First-principles data

When a 2D sheet of Bi$_2$S$_3$ (-2% equibiaxial in-plane strain) is calculated with SCAN, the hole eff. mass (directional harmonic avg.) is 0.522 m₀.
We ran DFT (PBE) on Mg$_7$ZnO$_8$ [Cmmm, #65] (-2.25% strain along the [100] axis, no transverse cell relaxation) and found that its hole eff. mass (directional harmonic avg.) is 1.797 m₀.
We ran DFT (PBE) on wurtzite BP [P63mc] (-0.5% biaxial strain in the (0001) plane) and found that its hole eff. mass (directional harmonic avg.) is 0.368 m₀, its elastic strain energy is 1.055 meV atom⁻¹ and its average in-plane stress (tensile positive) is -2.340 GPa.
When h-BN [P63/mmc] (-3% uniaxial strain along [11-20]) is calculated with DFT (PBE), the hole eff. mass (directional harmonic avg.) is 0.961 m₀.